First-principles data

Calculations on TiMo₁₅ (Cmmm) with r2SCAN meta-GGA yield a reflectance (450 nm) of 59 %, a reflectance (550 nm) of 60 %, a reflectance (633 nm) of 61 % and a reflectance (650 nm) of 61 %. With r2SCAN meta-GGA, we obtain for TiNbCuAu (P4mm) a volume of 15.9 Å³/atom. With r2SCAN meta-GGA, we obtain for Ca4Mg3Au (P4/mmm) a colour CIELAB (L*) of 79, a colour CIELAB (a*) of 5, a colour CIELAB (b*) of -1 and a colour CIELAB (C*) of 5. Calculations on LaScPd4 (Cmcm) with r2SCAN meta-GGA yield a plasma frequency of 2.69 eV, a rms Fermi velocity of 3.75 ×10⁵ m/s, a resistivity times mean free path of 29.5 ×10⁻¹⁶ Ω m², a lowest plasma frequency of 2.48 eV, a highest plasma frequency of 2.94 eV and a resistivity times mean free path along best axis of 22.6 ×10⁻¹⁶ Ω m².